First-principles data

the Gd-Cu-Bi compound Gd₅CuBi₃ [P6₃/mcm] was studied in r2SCAN+rVV10, where its Gd 5d partial density of states at the Fermi level per eV per Gd atom equals 0.48, its Gd 4f partial density of states at the Fermi level per eV per Gd atom equals 0.011, its Cu 3d partial density of states at the Fermi level per eV per Cu atom equals 0.058, its Bi 6s partial density of states at the Fermi level per eV per Bi atom equals 0.020 and its Bi 6p partial density of states at the Fermi level per eV per Bi atom equals 0.069.

the La-Zn-In compound LaZnIn₂ [Cmcm] was studied in r2SCAN, where its distance between the nearest zinc and indium atoms equals 2.88 Å and its distance between the nearest lanthanum and indium atoms equals 3.27 Å.

Within r2SCAN, the Sc-Co-Ga compound Sc₆CoGa₂ [P6̄2m] is found to have a Sc 3d partial density of states at the Fermi level per eV per Sc atom of 0.60, a Co 3d partial density of states at the Fermi level per eV per Co atom of 0.19, a Ga 4s partial density of states at the Fermi level per eV per Ga atom of 0.016 and a Ga 4p partial density of states at the Fermi level per eV per Ga atom of 0.26.

the Zr-Fe-Pd compound Zr₅Fe₂Pd [I4/mcm] was studied in r2SCAN, where its formation energy equals -0.15 eV atom⁻¹.

Within r2SCAN, PrCo₂As₂ (praseodymium cobalt arsenide) [I4/mmm] is found to have an unscreened free-carrier plasma energy ħω_p of 4.17 eV, a lowest bare plasma energy over all polarisations of 3.81 eV, a lowest plasmon frequency of 17.40 eV, a solar absorptance of an opaque sample of 48 %, a daylight transmittance of a 10 nm film of 33 % and a bandwidth of hyperbolic dispersion of 0.00 eV.

TaYON₂ [P1] was studied in r2SCAN, where its mean Bader effective charge QB of Y equals 2.14 e, its mean Bader effective charge QB of Ta equals 2.69 e, its mean Bader effective charge QB of O equals -1.41 e and its mean Bader effective charge QB of N equals -1.71 e.

Ce4Ga2O4S5 [P1] was studied in r2SCAN, where its formation energy equals -2.51 eV atom⁻¹.

the Ti-Rh-Ir compound Ti₂RhIr₅ [Pbam] was studied in r2SCAN, where its plasma energy ħω_p equals 5.40 eV, its rms electron group velocity at EF equals 4.73 ×10⁵ m/s, its ρ·λ equals 8.75 ×10⁻¹⁶ Ω m², its ωp,min equals 5.18 eV, its largest intraband plasma frequency equals 5.75 eV and its electrical resistivity times electron mean free path (ρ·λ) for transport along the best axis equals 7.91 ×10⁻¹⁶ Ω m².

Ag₂PO₄ [I4/mmm] was studied in r2SCAN, where its ρλ along the worst axis equals 43.1 ×10⁻¹⁶ Ω m² and its spin polarization of the current equals -38 %.

Li₂MnSnS₄ (lithium manganese tin sulfide) [Pc] was studied in r2SCAN, where its largest sphere-integrated spin magnetisation equals 4.20 μ_B and its energy of the lowest competing magnetic order relative to the lowest altermagnetic order equals -2.8 meV per magnetic atom.

Within r2SCAN, UNH [R3̄m] is found to have an abs(CQ) for H of 0.0076 MHz and a highest NQR transition frequency for H of 0.0057 MHz.

FeTiTaO₆ (iron titanium tantalum oxide) [P4₂nm] was studied in r2SCAN+U, where its 2p orbital population per O atom (occupied states) equals 5.0 and its occupied O 2p band center relative to the valence band maximum equals -2.78 eV.